compound & theory & mean interatomic distance between magnesium and its 6 nearest neighbouring atoms [Å] \\
\hline
wolframite-type magnesium molybdate & r²SCAN & 2.091 \\